When cubic KBiS2 in Fd-3m, #227 is calculated with r2SCAN+rVV10, the density is 4.89 g/cc, the decomposition energy (negative if stable) is 19 meV/atom and the cohesive energy is 3.34 eV atom⁻¹.
We ran r2SCAN+rVV10 on the orthorhombic InAl2Sb3 (032) surface in C222, #21 and found that its specific surface energy is 0.7 J/m2.
When monoclinic Zr5Ge4 in P2_1/c, #14 is calculated with r2SCAN, the magnetic moment per atom is 0.0 μB per atom.
When VSb2I2 in P-3m1 (element: Sb) is calculated with r2SCAN, with a core hole, the average Sb 3d5/2 core-electron binding energy (CEBE) in the core-hole approach is 527.71 eV and the ΔEB of Sb 3d5/2 (max − min over sites) is 0.00 eV.
When rhombohedral Co8TaSe18 in R-3m, #166 is calculated with r2SCAN+rVV10, the area-normalized exfoliation energy is 26.3 meV/Å^2 and the non-dispersion part of the exfoliation energy is 7.6 meV/Å^2.
When monoclinic Be9C3N2 in P2/m, #10 is calculated with r2SCAN, the rigidity modulus is 203 GPa and the tensile modulus is 459 GPa.
When trigonal Nb3Mo18Tc4S47 in P31m, #157 is calculated with HSE06, the theoretical electronic band gap is 0.8 eV.
When Mg12Cd2SnTe16 in Imm2 is calculated with r2SCAN+rVV10, the ΔEf is -0.9 eV atom⁻¹.
When ZrV2O4 in P3121 is calculated with r2SCAN, the bulk modulus B0 is 181 GPa.
We ran HSE06 on tetragonal LuPaO4 in P4_2/mmc, #131 and found that its theoretical electronic band gap is 4.2 eV.
When tetragonal Pd6AuAl in I4_1/amd, #141 is calculated with r2SCAN, the ΔEf is -0.3 eV atom⁻¹.
We ran r2SCAN on orthorhombic Mg10Cu9Si2 in Fmm2, #42 and found that its density is 4.45 g/cc, its decomposition energy (negative if stable) is 21 meV/atom, its cohesive energy is 3.09 eV atom⁻¹ and its DOS at EF is 0.23 per eV per atom.
When triclinic PbGe24Si11O72 in P1, #1 is calculated with r2SCAN, the decomposition energy (negative if stable) is 87 meV/atom.
When tetragonal HgBe7Te8 in P-42m, #111 is calculated with r2SCAN, the maximum thickness-shear electromechanical coupling coefficient k² is 0.7 %, the maximum effective transverse piezoelectric coefficient e31,f is 0.17 C/m² and the max. harvester FoM e31,f²/ε is 0.3 GPa.
We ran r2SCAN on Ba25SnF54 in P1 and found that its ΔEf is -4.1 eV atom⁻¹.
When the trigonal La3O4 (01-12) surface in P-3m1, #164 is calculated with r2SCAN, the specific surface energy is 0.8 J/m2.